Computed values

monoclinic Ga3AsTe2Se (Cm) by r2SCAN+rVV10 and r2SCAN → dimensionless Fröhlich coupling strength for electrons 0.209, Eb (electron polaron) 4.8 meV, effective mass of the electron polaron 0.11 m0, αh 0.422, polaron binding energy for holes 10 meV, mean LO phonon frequency ωLO 23 meV